First-principles data

crystal & case & functional & remark & NQCC C_Q for Ga-71 [MHz] & quadrupolar asymmetry \\
\hline
low-density amorphous InGaZnO$_{4}$ (5.24 g/cm³) & Ga atom (bonded to 4 O; 3.41 Å from the defect) at an O vacancy holding one H (charge -1; as H on metal; the missing O was bonded to 1 In and 2 Zn; nearest metals Zn at 1.9 Å, In at 2.4 Å, Zn at 2.8 Å, Ga at 3.2 Å and Ga at 3.4 Å) & r²SCAN & such values missed their lab check; a learned potential made the glass; metals trap two of the electrons, and in HSE06 such forms are almost never as stable as charge +1; the sign means little, as η is near 1 & 12.4 & 0.91 \\